According to HSE06+D3, VCl$_{3}$ [P$\bar{3}$1m] has a largest atomic spin magnetic moment of 1.887 μB.
At the r²SCAN+SOC level, substitutional Zr on the Ti site in L12 TiPt$_{3}$ [Pm$\bar{3}$m] (1 in every 8 substituted) (remark: doubtful: it includes the strain energy of another functional's geometry) shows a substitutional energy of -0.59 eV.
According to EV93, substitutional Sn on the vanadium site in FeVO$_{4}$ [I$\bar{4}$m2] (1 in every 4 substituted) (remark: doubtful) has a net spin magnetisation per cell of 0.086 μB and a largest atomic spin magnetic moment of 3.640 μB.
At the r²SCAN level, a (101) slab of AgBiF$_{4}$ [P4/mmm] (6.5 Å slab) shows a γ$_{surf}$ of 0.33 J/m^2.
At the MACE-MPA-0 (machine-learned potential) level, substitutional Cu on the Ag site in Ru$_{2}$NiAg [Cmmm] (1 in every 9 substituted) shows a substitutional energy of -0.91 eV.
At the MS1 level, Cs$_{2}$AsPS$_{6}$ [Imm2] shows a hole effective mass m$_{h}$* harmonically averaged over directions of 2.004 m_0 and a mixing energy relative to CsPS$_{3}$ and CsAsS$_{3}$ in the Immm structure of 1.092 meV atom⁻¹.
According to WC, a (010) slab of Tl$_{2}$Se$_{3}$ [C2/c] (6.3 Å slab) has a calculated band gap E$_{g}$ of 0.72 eV.
According to r²SCAN, BaRuIrGe$_{2}$ [I$\bar{4}$m2] has a unit-cell edge length a of 4.295 Å, a cell parameter along the c axis of 11.41 Å, a volumetric mass density of 9.091 g/cm^3, a mean NN distance of 2.646 Å and a smallest interatomic separation of 2.437 Å.
At the HSE level, the (010) surface of Y6P5As [C2/m] (17.9 Å film) (remark: doubtful: it includes the strain energy of another functional's geometry) shows a γ$_{surf}$ of 1.62 J/m^2.
According to WC, Sc$_{4}$HfN$_{5}$ [Immm] has a density of states N(E) averaged over approximately E$_{F}$ ± 0.4 eV of 0.142 states/eV per atom.
According to r²SCAN, La$_{9}$Al$_{3}$O$_{2}$ [P$\bar{3}$m1] has a density of states N(E) averaged over approximately E$_{F}$ ± 0.4 eV of 0.857 states/eV per atom.
At the SevenNet-0 (machine-learned potential) level, a neutral Sr vacancy (4-fold site) in Sr$_{5}$Pb$_{3}$F [Fmmm] (36-atom supercell, elemental reference states) shows a formation enthalpy of 1.32 eV.
According to HSE, BeCd$_{3}$SeTe$_{3}$ [Cm] has a formation energy of -0.56 eV per atom.
At the HSE level, a thin film exposing the (11$\bar{2}$0) face of CdInPSe (slab thickness of about 8 Å, indexed in the ordered cell, P atoms nearest the surface replaced with As) shows a CBM depth below vacuum of 3.73 eV.
According to HSE12s, a (001) slab of Ti$_{2}$TaW$_{2}$Mo$_{4}$ [C2/m] (13.4 Å slab) (remark: doubtful: it includes the strain energy of another functional's geometry) has a γ$_{surf}$ of 2.87 J/m^2.
At the r²SCAN+rVV10+SOC level, the (001) surface of Hf2Ta3 [C2/m] (14.5 Å film) (remark: doubtful: it includes the strain energy of another functional's geometry) shows a γ$_{surf}$ of 2.55 J/m^2.